When triclinic Ge2HfSiN4O2 (space group P1) is calculated with PBE, the mean separation ⟨d⟩ between hafnium and its 4 closest neighbors is 2.028 Å.